Simulation summary

Q: What does DFT-LDA give for ZnSnSb2 [I-42d]?
A: The calculated energy of the lowest unoccupied state relative to the highest occupied state is 0.019 eV.

Task: estimate the DFT-LDA result for neutral antisite Pb on the S sublattice (PbS) in PbAlS2F [P4/mmm] (30-atom cell).
Answer: calculated energy of the lowest unoccupied state relative to the highest occupied state 0.000 eV

Q: What does hybrid DFT (HSE06) give for neutral antisite S on the Se sublattice (SSe) in Pb2Sn2S3Se [P1] (32-atom cell) (remark: doubtful: the step to a band edge, which was taken from another method's bands, may not hold here)?
A: The calculated energy of the lowest unoccupied state relative to the highest occupied state is 0.000 eV.

Q: What does DFT (PBEsol) give for the neutral Si self-interstitial (Si_{i}) in cubic SrSi2 (24-atom cell)?
A: The calculated energy of the lowest unoccupied state relative to the highest occupied state is 0.000 eV.